Calculated properties

With r²SCAN+rVV10, we obtain for an N atom (bonded to N and C) of intact adsorbed benzotriazole on OH-terminated m-ZrO$_{2}$(-111) (4.5 bridging OH nm⁻²) (coverage 0.75 per nm²) (remark: at best metastable, as a reacted form is lower; a bond of the surface opens) a bond length N-N of 1.30 Å, a bond length N-C of 1.37 Å and a height above the adsorbate-free surface's top heavy atom of 1.9 Å.
With RPBE at r²SCAN's lattice, we obtain for a nitrogen–nitrogen defect pair (NO–NO) in rhombohedral perovskite AlLaO$_{3}$ (charge 0, C1 symmetry) a bond length N-N (at the defect) of 1.659 Å.
Calculations on a silicon–nitrogen defect pair ($\mathrm{Si_{Al}}$–$\mathrm{N_{i}}$) in AlN (charge +1, Cs symmetry) with DFT-r2SCAN yield a bond length N-N (at the defect) of 1.361 Å, a mean distance from Si to 4 N neighbours (for the defect's Si) of 1.738 Å and a net spin moment of 1 μB.
With RPBE at r²SCAN's lattice, we obtain for B on Si's site next to N on O's site in Si2N2O (space group Cmc21) (charge +2, C1 symmetry) (remark: the ground state's spin is unsure) a bond length N-N (at the defect) of 1.296 Å and a bond length B-N (the shortest at the defect) of 1.389 Å.